Calculated properties

Q: What does r²SCAN give for trigonal Ba₃PbTa₂O₉ (P-3m1)?
A: The formation energy is -2.97 eV/atom.

Task: estimate the r2SCAN+D4 result for rhombohedral ordered CdS₀.₂Te₀.₈ (R3m) (remark: doubtful: it includes the strain energy of another functional's geometry).
Answer: formation energy -0.57 eV/atom

Q: What does PBEsol give for rhombohedral HgIn₄P₄S (R3m)?
A: The formation energy is -0.22 eV/atom.

Q: What does r2SCAN+D3(BJ)-ATM give for orthorhombic LiSbS₂ (Pnma)?
A: The formation energy is -0.86 eV/atom.

Task: estimate the HSE06 result for monoclinic Ba₂PdPtTe₂ (Pc).
Answer: formation energy -1.40 eV/atom

Task: estimate the PBEsol result for orthorhombic SrSn₄Se₃S₂ (Immm).
Answer: formation energy -0.78 eV/atom

Q: What does r²SCAN give for CdHg4Se3Te2 (Imm2)?
A: The formation energy is -0.30 eV/atom.

Q: What does PBEsol give for Bi2InS4Cl (C2/m)?
A: The formation energy is -0.60 eV/atom.